Crystal & Symmetry & System & Theory & Remark & Result \\
\hline
step N2H4* + Cl* → NH2NH* + HCl* on Rh(111) with a preadsorbed Cl coverage of 6.0 nm⁻² & - & A = 1.01 nm² & RPBE//rev-vdW-DF2 & - & energy barrier measured from the isolated adsorbed reactants 1.49 eV; activation energy of the reverse reaction from the separately adsorbed products 0.70 eV; transition-state energy relative to that on the clean surface, both referenced to the gas phase 0.73 eV \\
bare NiAl(110) surface & - & O atom (bonded to H and O) of intact adsorbed H2O2, adsorbed at a surface density of 1.08 × 10¹⁴ per cm² & r2SCAN ΔSCF on r2SCAN+rVV10 geometries & its lab check passed, but had no case like this; at best metastable, as a reacted form is lower & binding energy of the O 1s photoemission line (zero at the Fermi level, calibrated using one measured line) 531.65 eV \\
gaseous Mo(CO)2(N2) & - & name: dicarbonyl(dinitrogen)molybdenum & ωB97X-D3(BJ) & - & zero-point energy 0.686 eV; smallest harmonic wavenumber 88 cm⁻¹; maximum harmonic vibrational wavenumber 2311 cm⁻¹ \\
the reaction RuH(PF3)3* → RuH(PF3)2* + PF3* on Al-terminated RuAl(100) & - & - & r2SCAN+rVV10//rev-vdW-DF2 & the same calculation in rev-vdW-DF2 missed its lab check; only an estimate, as no saddle converged & activation barrier relative to the adsorbed reactant 0.85 eV \\
amorphous In-Ga-Zn oxide (In:Ga:Zn = 1:2:1) & - & O atom (neighbours Ga at 1.96 Å (which has 5 O), In at 2.07 Å (5 O), In at 2.12 Å (6 O); 3.97 Å from the defect) at an O vacancy (charge 0; the missing O was bonded to 2 Ga and 1 Zn; nearest metals Zn at 1.6 Å, Ga at 1.6 Å, Ga at 1.6 Å, Ga at 3.1 Å and Ga at 3.3 Å) & LAK ΔSCF on r2SCAN geometries & not checked against measurements; a learned potential made the glass & O 1s core-level binding energy shift relative to the O average in the defect-free film -0.84 eV \\
the aqueous equilibrium [PO3(OH)]²⁻ ⇌ [PO4]³⁻ + H⁺ & - & - & PBE0-D3(BJ)/SMD//B3LYP-D4 with no outer waters and a literature proton hydration energy & the same calculation in ωB97M-V/SMD missed its lab check; the method's mean absolute error on like measurements is 4.1 log units & negative base-10 logarithm of the acid dissociation constant at 25 °C 24.2 \\
SiH(NMe2)3 adsorbed on bare β-Ga2O3(010) & - & adsorbed without dissociation, 0.73/nm² & HSE06-D3//r2SCAN+rVV10 & not checked against measurements; the surface is metastable, as it has a lower form; at best metastable, as a reacted form is lower in r2SCAN+rVV10 & adsorption energy, defined as E(adsorbate/surface) − E(surface) − E(free adsorbate) -3.36 eV \\
the gas-phase dissociative electron attachment e⁻ + ReO2F → ReO2⁻ + F & - & - & CCSD(T)//ωB97X-D3(BJ) & not checked against measurements; some of this molecule's thresholds have a large triples correction & thermochemical threshold at 0 K 3.57 eV \\
CH3CH2C(ads) on TaSi2(10-12) with Si termination & - & - & rev-vdW-DF2 & - & Bader net charge Q_ads -1.65 e; adsorption-induced work function change at a coverage of one adsorbate per 1.53 nm² -0.16 eV; highest harmonic vibrational frequency of the adsorbate 3006 cm⁻¹ \\
amorphous 2:3:1 indium-gallium-zinc oxide & - & O atom (bonded to 1 In and 2 Ga at 1.82 to 2.14 Å), defect-free, melt-quenched sample 2 & HSE06 on r2SCAN geometries & such values missed their lab check; a learned potential made the glass & ¹⁷O QCC (C_Q) 3.47 MHz \\
gas-phase dissociative ionization e⁻ + SiF2(NEtMe) → SiF(NEtMe)⁺ + F + 2 e⁻ & - & - & r2SCAN-D4//ωB97X-D3(BJ) & not checked against measurements & thermochemical threshold at 0 K 13.23 eV \\
Rh in place of one Sc atom 0.2 Å below the Al/Sc-terminated Al3Sc(111) surface & - & - & rev-vdW-DF2 & this method missed its lab check on pure metals & reaction energy ΔE for host + Rh(s) → Rh-substituted host + Sc(s) 0.19 eV; E_segr from a like site at 4.9 Å depth to this site (negative if exothermic) -0.84 eV \\
substitutional Ti at a top-layer Sc site of the Sc-terminated ScSi(010) surface & - & axes c < a < b & RPBE on rescaled rev-vdW-DF2 geometries & the same calculation in rev-vdW-DF2 missed its lab check on pure metals & reaction energy ΔE for host + Ti(s) → Ti-substituted host + Sc(s) 0.72 eV; E_segr from a like site at 4.8 Å depth to this site (negative if exothermic) 0.30 eV \\
gas-phase dissociation SbH2(OMe)⁻ → SbH(OMe) + H⁻ & - & - & ωB97M-V//ωB97X-D3(BJ) & not checked against measurements & ΔE_diss(0 K) 1.98 eV \\
gas-phase reaction Al(CH3CH(CH3)O)(CH3)2 + Si(NH2)4 → Al(NHSi(NH2)3)(CH3CH(CH3)O)(CH3) + CH4 & - & second reactant: a molecular model of an amino group; surface modeled: silicon nitride & transition-state theory with Eckart tunneling on r2SCAN-D4//ωB97X-D3(BJ) & not checked against measurements & log10 k at 100 °C (high-pressure limit, k in cm³ molecule⁻¹ s⁻¹) -15.6; log10 k at 200 °C (high-pressure limit, k in cm³ molecule⁻¹ s⁻¹) -15.8; log10 k at 300 °C (high-pressure limit, k in cm³ molecule⁻¹ s⁻¹) -15.9; log10 k at 400 °C (high-pressure limit, k in cm³ molecule⁻¹ s⁻¹) -15.9 \\
GaInO4Zn & R3m, rhombohedral & interstitial Si atom (Si(i)) & r²SCAN & the guest may have taken a host atom's site; this charge state isn't settled & d_min(Si–O), q = +4 1.63 angstrom; d_min(Si–O), q = +3 1.65 angstrom \\